r2SCAN+rVV10 gives the reaction Si2Cl6(g) + H* → SiCl3* + SiHCl3(g) (exchange with a surface group; the two bonds swap partners) at a surface Ge atom next to Si on Si(001)-2×1 with H termination (2.36 nm² cell) a Si-Ge distance at the transition state (a bond that the reaction forms) of 2.93 Å, a Si-H distance at the transition state (a bond that the reaction forms) of 1.90 Å, a Si-Si distance at the transition state (a bond that the reaction breaks) of 2.92 Å, a Ge-H distance at the transition state (a bond that the reaction breaks) of 2.25 Å and a lower bound on the transition state's imaginary frequency of 878 cm-1.
r2SCAN+rVV10 predicts that the reaction SiH2Cl2 → SiH2Cl* + Cl* on p(2×2) asymmetric-dimer structure of clean Ge(100) (1.28 nm² cell) has a Si-Ge distance at the transition state (a bond that the reaction forms) of 2.79 Å, a Cl-Ge distance at the transition state (a bond that the reaction forms) of 2.55 Å, a Si-Cl distance at the transition state (a bond that the reaction breaks) of 2.23 Å, a lower bound on the transition state's imaginary frequency of 95 cm-1 and a zero-point correction to the transition-state energy (relative to the separated reactants) of 0.00 eV.